Calculated properties

We ran DD-PBE0 on HSE06 geometries on substitutional Au next to substitutional N in diamond cubic Si (charge -1, spin 1/2, about Cs symmetry, nucleus: Si with 3 Si at 2.31 to 2.34 Å and 1 Au at 2.36 Å, 2.36 Å from the atom with the most spin) (remark: rough, as it's sensitive to the k-mesh; the isotropic part lacks core polarization) and found that its ²⁹Si isotropic hyperfine coupling constant is 18.6 MHz and its b(²⁹Si) (A∥ = a + 2b) is 0.59 MHz.
When C-site B next to C-site F in 4H-SiC (4H polytype, charge +1, spin 1/2, on the quasi-cubic site of C and the quasi-cubic site of C, about C1 symmetry, nucleus: Si with 3 C at 1.84 to 1.86 Å, with the most spin) is calculated with r2SCAN on HSE06 geometries (remark: this charge is never the stable one; the isotropic part lacks core polarization), the ²⁹Si isotropic hyperfine coupling constant is -215 MHz and the b(²⁹Si) (A∥ = a + 2b) is -44.9 MHz.
When Si-site Ge next to the N vacancy in β-Si3N4 (charge -2, spin 1/2, on the N site with 3 Si at a mean 1.74 Å, about Cs symmetry, nucleus: Si with 3 N at 1.75 to 1.80 Å and 1 Ge at 2.43 Å, 2.43 Å from the atom with the most spin, mean of 2 alike) is calculated with PBEsol on HSE06 geometries (remark: the isotropic part lacks core polarization), the ²⁹Si isotropic hyperfine coupling constant is -153 MHz and the b(²⁹Si) (A∥ = a + 2b) is -9.33 MHz.